Calculated properties

[HSE06] Mg2Ta2O7 (C2/m), -1.5% uniaxial strain along [100]: calculated smallest direct gap = 5.563 eV, median energy of the optical transitions = 10.48 eV
[LAK] 2H delafossite YCuO2, under biaxial strain of +2.4% in the (10-10) plane, other dimensions fixed: calculated smallest direct gap = 3.102 eV
[GW (G0W0 from PBE)] HBr phase III: calculated smallest direct gap = 7.166 eV
[HSE06+D3(BJ)] C6N6O3 (P2_1): calculated smallest direct gap = 3.800 eV
[LC-ωPBE] GaAl4As4Sb (Imm2), (001) in-plane biaxial strain of -1.5% (remark: doubtful: the k-mesh, or the interpolation on it, may be too coarse): calculated smallest direct gap = 7.469 eV
[HSE06] 2H-AlP, (0001) in-plane biaxial strain of -2.25%: calculated smallest direct gap = 3.646 eV; vs expt.: unstrained AlP (F-43m): smallest direct gap 3.55 eV (300 K)
[HSE06] antifluorite Mg2Ge (Fm-3m), -1% uniaxial strain along [001]: calculated smallest direct gap = 1.783 eV, median energy of the optical transitions = 3.474 eV, energy relative to the unstrained cell = 0.801 meV/atom, uniaxial stress, positive in tension = -1.097 GPa; vs expt.: unstrained Mg2Ge (antifluorite, Fm-3m): smallest direct gap 1.64 eV (E0 transition at k = 0, tentative assignment, electroreflectance)
[SCAN] CsAlAsH (P3m1), (0001) in-plane biaxial strain of +2.4%: calculated smallest direct gap = 1.950 eV
[evGW0@r2SCAN] ordered Hf0.125Ti0.875O2 (P1), uniaxially strained by +2% along [001]: calculated smallest direct gap = 4.239 eV
[HISS+SOC] Ga7AsSb6 (I-4m2), in the In7AsSb6 lattice (remark: doubtful: the gap is so narrow that the bands may be crossed or inverted): calculated smallest direct gap = 0.055 eV
[PBEsol] InSeO3F (P-1), in the ScSeO3F lattice: calculated smallest direct gap = 3.486 eV
[GW (G0W0 from HSE06)] PbZrO3 (lead zirconium oxide) (Amm2), [100], [010] shear strain component = +4.5%: calculated smallest direct gap = 4.250 eV
[HISS] CH6F6N3Sb (R-3m): calculated smallest direct gap = 5.735 eV
[HSE06] Sc2OS2 (P4/nmm), (001) in-plane biaxial strain of +1.2%: calculated smallest direct gap = 0.837 eV
[HSE06] Li6Ba4TaNbN8 (C2): calculated smallest direct gap = 3.706 eV, median energy of the optical transitions = 6.798 eV
[HSE06] Sr5CaO6 (strontium calcium oxide) (C2/m), (010) in-plane biaxial strain of -1%: calculated smallest direct gap = 4.912 eV, energy relative to the unstrained cell = 2.274 meV/atom, mean in-plane stress, positive in tension = -2.032 GPa
[HSE12] CaZrN2O8 (P-3): calculated smallest direct gap = 5.517 eV, hole mass (harmonic mean over directions) = 1.730 m_e
[HSE06] Sr2ZrSnO6 (strontium zirconium tin oxide) (P4/mmm): calculated smallest direct gap = 4.816 eV, median energy of the optical transitions = 10.78 eV
[HSE06] Nb2MoO8 (niobium molybdenum oxide) (Cmm2), under biaxial strain of +3% in the (001) plane, other dimensions fixed: calculated smallest direct gap = 2.852 eV, mean in-plane stress, positive in tension = 14.21 GPa
[HSE06] Sc6SeTe8 (P3m1): calculated smallest direct gap = 1.818 eV
[HSE06] Na4TeO5 (I4), under biaxial strain of +1% in the (110) plane, other dimensions fixed: calculated smallest direct gap = 3.758 eV, energy relative to the unstrained cell = 0.856 meV/atom, mean in-plane stress, positive in tension = 1.036 GPa
[TM] ordered Mg0.625Zn0.375S (Pm): calculated smallest direct gap = 2.921 eV
[HSE06@PBE] Sn2Pb2GeSTe4 (Imm2): calculated smallest direct gap = 0.952 eV
[rev-vdW-DF2] Se2S (P21), -3.6% biaxial strain in the (001) plane (remark: doubtful: it relaxed to a cell whose proportions differ from the given one's by over 8%): calculated smallest direct gap = 1.146 eV